First-principles data

monoclinic Ge$_5$Te$_6$ (110) in C2/m, thickness t = 5.8 Å by DFT (LDA) (remark: doubtful: it includes the strain energy of another functional's geometry) => surface formation energy 0.40 J/m2
trigonal AsB$_6$N$_3$P$_2$ in P3m1, neutral P on the B site (site 5 of 6), 48-atom supercell by DFT (LDA) => DOS within ~0.4 eV of E$_F$ 0.102 states/eV per atom
tetragonal La$_2$Cu$_3$CdSn$_4$ intermetallic in P$\bar{4}$m2 by DFT-r2SCAN => a 4.487 Å, unit-cell edge length c 11.24 Å, crystallographic density D$_x$ 7.742 g/cm³, average nearest-neighbor distance 2.783 Å, mean nearest-neighbour (NN) distance of cadmium for a coordination number of 4 2.776 Å
Mg2CdZnSe4 in I-42m, (100) surface, 11.8 Å film by WC => E$_{vac}$ − E$_{VBM}$ 5.97 eV
tetragonal Ca$_4$Ga$_2$N (calcium gallium nitride) in I4$_1$/amd by PET-OMAD-S (machine-learned potential) => isotropic shear modulus μ (Hill approximation) 34.51 GPa, Hill Young's modulus E$_H$ 82.96 GPa, stiffness matrix element C11 99.70 GPa, stiffness matrix element C12 23.94 GPa, stiffness matrix element C13 25.41 GPa, stiffness matrix element C33 72.39 GPa
PbGeI4 in C2/m, sheet, 2 layers by DFT-HSE06 => E$_{vac}$ − E$_{CBM}$ 3.67 eV
trigonal MgCdZn$_2$Te$_4$ (magnesium cadmium zinc telluride) in P3m1, (11$\bar{2}$0) face, thickness t = 11.0 Å by DFT-HSE06 => average nearest-neighbor distance 2.682 Å, extent of the slab's atomic coordinates along the surface normal 9.710 Å, shortest interatomic distance d$_{min}$ 2.575 Å
Ni3Cu3Al2 in P3m1 by DFT (LDA) => DOS within ~0.4 eV of E$_F$ 0.832 states/eV per atom, spin polarization ratio near the Fermi energy -29.60 %, highest spin moment of any atom 0.541 μ_B